rhombohedral B2MgMn2O6 (space group #146) / r2SCAN+U / principal EFG component Vzz at the Mg site 0.24 ×10²¹ V/m² / EFG asymmetry (Mg) 0.00 / Mg quadrupolar coupling magnitude 1.14 MHz / maximum magnesium nuclear quadrupole resonance (NQR) frequency 0.341 MHz
tetragonal Cu2GdLaO2S2 (space group #99) / r2SCAN / V/N 16.2 Å^3/atom
tetragonal AuGa3Pd4Sr2 (space group #115) / r2SCAN / shear modulus μ 14.8 GPa / Young's modulus 42.0 GPa / Poisson's ratio ν 0.42 / mass density 8.25 g cm⁻³ / inverse volume compressibility 87.0 GPa / elastic anisotropy index Aᵁ 0.92
Ac3Si2O7Cl3 (space group P21) / r2SCAN / mean atoms-in-molecules (AIM) basin volume for Ac 21.7 Å^3 / mean atoms-in-molecules (AIM) basin volume for Si 2.8 Å^3 / mean atoms-in-molecules (AIM) basin volume for O 15.5 Å^3 / mean atoms-in-molecules (AIM) basin volume for Cl 27.5 Å^3
Ca2MgZn2 (space group Immm) / r2SCAN / lightness (L*) 90 / a* coordinate in CIELAB color space -3 / colour coordinate b* 10 / C*ab 10
monoclinic CuITe2 (space group #14) / r2SCAN+rVV10 / effective hole mass for density of states calculations 5.3 mₑ / valence-band effective DOS at 300 K 3.1e+20 cm^-3 / energy offset between the first and second valence bands 0.00 eV
tetragonal Ag2Br4Mg (space group #121) / r2SCAN+rVV10 / nearest-neighbour Mg–Br distance 2.51 Å / nearest-neighbour Ag–Br distance 2.68 Å
monoclinic Al3V8 (space group #12) / r2SCAN / average QTAIM charge of V 0.04 e / average QTAIM charge of Al -0.10 e
cubic Ba2Pt (space group #225) / r2SCAN / ħω_p (intraband, unscreened) 3.42 eV / lowest-energy plasmon 2.31 eV / spectral width of the transmission window above the plasmon 0.00 eV / Q_LSP (−ε′/ε″) at 633 nm 1.1 / fraction of incident sunlight absorbed by an opaque specimen 48 % / visible light transmittance of a 10 nm film 78 %
orthorhombic AlMgPd (space group #74) / r2SCAN / DOS(EF) 0.28 per eV per atom
orthorhombic F5MgRbTl2 (space group #71) / r2SCAN / electron effective mass 0.68 mₑ
orthorhombic BaGa3Pt5 (space group #63) / r2SCAN / ρλ product along the least favorable axis 29.2 ×10⁻¹⁶ Ω m²
triclinic AuBr2S2Se4 (space group #2) / r2SCAN+rVV10 shifted to the HSE06 gap / refractive index extrapolated to infinite wavelength 3.03 / optical dielectric constant 9.16 / RI at 589 nm 3.18 / zero-frequency electronic birefringence Δn(0) 0.795 / birefringence at a wavelength of 589 nm 0.857 / photon energy at which the direct absorption coefficient reaches 1 μm⁻¹ 1.11 eV
monoclinic K3LiO6Pb2 (space group #12) / r2SCAN / energy offset between the first and second valence bands 0.00 eV
triclinic Br6CsNa2Ti (space group #1) / r2SCAN+U+rVV10 / saturation magnetization 0.037 T
orthorhombic Ag5Ba2In5 (space group #38) / r2SCAN / calculated band gap 0.00 eV
TlPdPu2S4 (space group Cmcm) / r2SCAN / calculated fundamental gap including spin–orbit effects 0.00 eV
trigonal AsGeTe3 (space group #162) / r2SCAN+rVV10 / density-of-states mass of conduction electrons 0.14 mₑ / electron effective density of states (Nc) at 300 K 1.3e+18 cm^-3 / energy difference between the first and second conduction bands 0.74 eV / effective mass of holes 0.46 mₑ / effective hole mass for density of states calculations 2.3 mₑ / valence-band effective DOS at 300 K 8.8e+19 cm^-3
monoclinic AgAu6Y2 (space group #12) / r2SCAN / Re(ε) at 633 nm -3.8 / ε″(633 nm) 14
orthorhombic Bi2Cs2InLi (space group #72) / r2SCAN shifted to the HSE06 gap+SOC / refractive index extrapolated to infinite wavelength 3.35 / optical dielectric constant 11.2 / RI at 589 nm 3.04 / zero-frequency electronic birefringence Δn(0) 0.599 / birefringence at a wavelength of 589 nm 0.204 / photon energy at which the direct absorption coefficient reaches 1 μm⁻¹ 0.53 eV
K3Ca2WO6 (space group C2/m) / r2SCAN+U / electron effective mass 2.60 mₑ
trigonal Br2ClN3Sr6 (space group #164) / r2SCAN / average QTAIM charge of Sr 1.44 e / average QTAIM charge of N -2.02 e / average QTAIM charge of Br -0.85 e / average QTAIM charge of Cl -0.87 e
rhombohedral Cd2DyO6Sb (space group #146) / r2SCAN shifted to the HSE06 gap / ordinary refractive index at 589 nm 2.03 / n (E ∥ c, λ = 589 nm) 1.98
orthorhombic Br2Cl2PdRb2 (space group #65) / r2SCAN+rVV10 / V/N 33.2 Å^3/atom